r2SCAN run on Ru1 Y2 Zn1 (space group Fm-3m) finished: ⟨V_Bader⟩(Y) = 15.7 Å^3, ⟨V_Bader⟩(Ru) = 29.9 Å^3, ⟨V_Bader⟩(Zn) = 22.1 Å^3
r2SCAN run on Au4 Ga3 Ge1 Y2 (space group P-4m2) finished: width of the hyperbolic frequency range = 0.00 eV, average interband contribution to Im(ε) in the 800–2500 nm range = 27
r2SCAN+rVV10 run on C12H13ClN2OS (space group P-1) finished: C–Cl nearest-neighbor distance = 1.74 Å
r2SCAN run on Ag1 Al1 Ga1 Zr1 (space group Pmmm) finished: average Zr Bader charge = 1.27 e, average Ag Bader charge = -0.90 e, average Ga Bader charge = -0.63 e, average Al Bader charge = 0.26 e
r2SCAN run on Cu5 Ga2 Zn1 (space group I4/mmm) finished: ħω_p = 8.40 eV, square root of the mean-square Fermi velocity = 11.9 ×10⁵ m/s, ρλ = 8.52 ×10⁻¹⁶ Ω m², min. plasma freq. = 8.21 eV, maximum plasma frequency = 8.76 eV, product of bulk resistivity and mean free path (ρ_0λ) along the optimal axis = 7.94 ×10⁻¹⁶ Ω m²
r2SCAN shifted to the HSE06 gap run on Al1 F6 Sc1 (space group Fm-3m) finished: E_onset (direct absorption, α = 10/μm) = 9.40 eV, direct absorption coefficient at 589 nm = 0.00 per μm, maximum theoretical PV efficiency for a 0.5-micrometer-thick absorber (direct absorption only) = 0.0 %
r2SCAN+U+rVV10 run on Rb2MnBr5 (space group I4mm) finished: electron band mass = 2.60 mₑ
r2SCAN+rVV10 run on chalcopyrite LiGaTe2 (space group I-42d) finished: elastic stiffness constant C11 = 44.3 GPa, elastic stiffness constant C12 = 20.6 GPa, elastic stiffness constant C13 = 27.7 GPa, elastic stiffness constant C33 = 44.2 GPa, elastic stiffness constant C44 = 21.9 GPa, elastic stiffness constant C66 = 15.2 GPa
r2SCAN+rVV10 run on Fr2 Rh3 Se4 (space group Fmmm) finished: energy above hull (E_hull) = 0.0 meV/atom, crystal density = 6.99 g/cm3, formation energy per atom including spin-orbit coupling = -0.726 eV/atom
r2SCAN+rVV10 run on As6 Ba3 Ge4 (space group P21/m) finished: average Ba Bader charge = 1.37 e, average Ge Bader charge = 0.35 e, average As Bader charge = -0.92 e
r2SCAN run on Ag2 Co1 La8 (space group C2/m) (remark: metallic, and in good metals electrons carry most of the heat) finished: bulk-to-shear modulus ratio = 2.75, longitudinal sound velocity v_L = 2.62 km/s, transverse speed of sound = 1.30 km/s, v_m = 1.45 km/s, T_D = 135 K, κ_L,min = 0.28 W m-1 K-1
r2SCAN run on Ga9 Pd2 Sc3 (space group Immm) finished: Ga 4p orbital occupancy per atom = 2.3, E_F-referenced center of mass of the occupied Ga 4p partial DOS = -4.21 eV